Computed values

OH-terminated α-cristobalite SiO₂(101), 4.9 single SiOH/nm², reaction Hf-O-H* + SiH(NMe2)3 → Hf-O-SiH(NMe2)2* + HNMe2 (next cycle's ligand exchange; following O-H* + HfCl4 → O-HfCl3* + HCl and then O-HfCl3* + H2O → O-HfCl2(OH)* + HCl and then O-HfCl2(OH)* + H2O → O-HfCl(OH)2* + HCl and then O-HfCl(OH)2* + H2O → O-Hf(OH)3* + HCl; the grafted Hf is bonded to one O and one OH of the surface), A = 1.63 nm² per surface cell
functional: RPBE//r2SCAN+rVV10
remark: r2SCAN+rVV10 missed its lab check on barriers
activation energy with respect to the adsorbed reactant: 0.61 eV
transition-state energy relative to the separated reactants: 0.91 eV
Ea,rev (from adsorbed products): 1.14 eV
overall energy barrier including desorption (largest rise from any state to a later one): 0.96 eV

single Sn atom on freestanding 1T-SnS₂ monolayer with one S vacancy in the top S layer, binding site reached from above, in-plane periodic sheet, 47 atoms per cell excluding the adatom
functional: r2SCAN+rVV10
HOMO level, with the atom-side vacuum level as zero: -5.85 eV
lowest unoccupied eigenvalue aligned to the electrostatic vacuum potential on the atom's side: -4.94 eV

TiN(001)/a-Al₂O₃/TiN(001) stack, Al atom (bonded to 6 O at 1.87 to 2.19 Å; 3.9 Å into the amorphous Al2O3 from the electrode's outer plane) in a stack
functional: r²SCAN
remark: one small model of the interface; the stack has a lower, rebuilt form
Bader partial charge q of aluminum (ground state): 2.60 e
occupancy gain of the atom carrying the core hole (states within about ±1 eV of EF): 0.03

Pt_Pd substitutional impurity in unsupported 2D penta-PdSe₂
functional: rev-vdW-DF2
most stable charge state for EF at midgap: 0.00 e

ferroelectric orthorhombic (Pca2_1) Hf₀.₅Zr₀.₅O₂(001) sandwiched between short-circuited Si-terminated CoSi₂(001) electrodes, thickness 12 cation planes, ordered alloy, CoSi₂ (fluorite structure) strained to the film, abrupt single-domain model, P relative to cubic fluorite
functional: RPBE on r2SCAN+rVV10 geometries
remark: not checked against measurements; the electrode is strained by up to 5.1%
out-of-plane electric field in the film (negative when opposite to the polarization): -0.1 MV/cm

O solute at the Ir(111)∥bcc-Ta(110) CSL interface, one solute atom per 0.77 nm², with Ta strained 0.8% and -1.3% to fit a 6:5 surface-cell match at 19.5° rotation
functional: GGA-PBEsol
remark: not checked against measurements; an idealized interface, with no sites tried inside the Ta
solute binding energy at the most stable site relative to a substitutional site in bulk Ir, negative if bound: -5.62 eV

Rh–CH₃C(O)CHC(CH₂)O bond cleavage in Rh(CH₃C(O)CHC(CH₂)O)(C₂H₄)₂*, yielding Rh(C₂H₄)₂* and CH₃C(O)CHC(CH₂)O*, on Rh(211)
functional: rev-vdW-DF2
remark: this method missed its lab check
forward activation barrier from the adsorbed reactant: 0.85 eV

LaF₃(0001) facet, reaction LaI* + 2 F* → La vacancy + LaF2I(g) at a top La atom (originally bonded to 9 F), surface area of 1.33 nm² per cell
functional: r2SCAN+rVV10
remark: not checked against measurements
energy required for desorption of the etch product: 6.43 eV

anatase (titanium dioxide), Ge-on-Ti substitution (Ge_Ti), charge +1, spin 1/2, about Cs symmetry, nucleus: O with 1 Ge at 1.88 Å and 2 Ti at 1.93 to 2.04 Å, 2.64 Å from the atom with the most spin, mean of 2 alike
functional: HSE
a_iso(¹⁷O): -7.37 MHz
¹⁷O axial hyperfine parameter b with A∥ = a + 2b: -6.76 MHz
¹⁷O quadrupolar coupling constant CQ: -3.94 MHz
quadrupole asymmetry parameter: 0.17
net spin within the atom's Voronoi cell: 0.036 electrons
s-projected spin magnetization within the atom's PAW sphere: 0.001 electrons

tetragonal molybdenum disilicide (space group I4/mmm), S-on-Si substitution (S_Si)
functional: r2SCAN + defect scattering theory
remark: not checked against measurements; only the initial slope, as a whole at.% may add far less; may not be converged with the cell's size
orientationally averaged specific residual resistivity (dilute limit): 58.3 μΩ cm per at.%
Δρ0,a/c in the dilute limit: 58.4 μΩ cm per at.%
Δρ0,c per at.% in the dilute limit: 57.9 μΩ cm per at.%

the gas-phase ion-pair formation e⁻ + MoF4Cl2 → MoF4Cl⁺ + Cl⁻ + e⁻
functional: CCSD(T)//ωB97X-D3(BJ)
remark: not checked against measurements; some of this molecule's thresholds have a large triples correction
thermochemical threshold at 0 K: 8.02 eV

single vacancy at the (331) surface of face-centered cubic iridium, unreconstructed
functional: GGA-PBEsol
remark: not checked against measurements
formation energy, with the bulk as the reference state: 0.82 eV